Task: estimate the DFT-r2SCAN result for tetragonal (P42/nmc) ZrO₂ co-doped with Y on 6.25% and Si on 3.12% of the cation sites, with compensating vacancies on 1.56% of the O sites (zero external stress, random alloy modelled by one Zr₂₉Y₂SiO₆₃ SQS) (remark: the same calculation in r2SCAN+rVV10 missed its lab check).
Answer: ΔE relative to the polar Pca2_1 phase -27.3 meV per formula unit

Q: What does DFT-HSE06 give for a-In₂O₃ with interstitial O (at a site where it rests at charge 0 as a peroxide ion, with O bonded to In at 2.22 Å, In at 2.28 Å, In at 2.34 Å, and O bonded to In at 2.15 Å, In at 2.51 Å, Fermi level at the conduction band minimum, against ½O2) (remark: a learned potential made the glass; not checked against measurements, and a related check on crystals missed; a single hole may be bound too weakly; one site in one model)?
A: The energy of formation for charge state -1 is 0.29 eV.

Q: What does r²SCAN+rVV10 give for the reaction P-O + H2O → P-OH + H-O of one molecule with one P-O bond in P2O5-SiO2 glass with an atomic ratio Si:P of 8:1 (model composition Si₃₂P₄O₇₄) (final state of the reaction at a single representative bond with d(P–O) = 1.57 Å, ∠P–O–Si = 132°, attacked P bonded to 4 O, leaving O to 1 P + 1 Si) (remark: the glass is a bond-switching model)?
A: The Bader effective charge of the P being attacked is 3.76 e, the Bader charge q(O) of the leaving atom is -1.48 e, the Bader charge of the molecule-derived O is -1.42 e and the Bader charge q(H) of the transferred atom is 0.67 e.

Task: estimate the HISS result for H interstitial in 4:1:1 (In:Ga:Zn) amorphous In-Ga-Zn oxide (site-averaged value) (remark: a learned potential made the glass; not checked against measurements; leaves out levels buried in the valence band, so may be too shallow; some of its traps are shallow in r2SCAN, and may ionise in a larger cell).
Answer: filled Kohn-Sham defect level relative to the conduction band minimum (charge -1, as a hydroxyl beside two trapped electrons) -1.12 eV